When Zr6ZnSn (Pm-3) is calculated with r2SCAN, the bulk elastic modulus is 102 GPa. When NaGdTiO4 (P4/nmm) is calculated with r2SCAN, the bulk elastic modulus is 125 GPa. We ran r2SCAN on Rb₃GdB₂O₆ (P3̄m1, no. 164) and found that its bulk elastic modulus is 49 GPa. When SnAl₂Y (P4/mmm, no. 123) is calculated with r2SCAN, the bulk elastic modulus is 70 GPa. When PdScP (Pnma, no. 62) is calculated with r2SCAN, the bulk elastic modulus is 146 GPa. When Ga₂Zn₄Ba₃ (C2/m, no. 12) is calculated with r2SCAN, the bulk elastic modulus is 35 GPa. When VCaO₂ (R3̄m, no. 166) is calculated with r²SCAN+U, the bulk elastic modulus is 148 GPa. We ran r²SCAN+rVV10 on IrLa₃S₂ (Immm, no. 71) and found that its bulk elastic modulus is 78 GPa.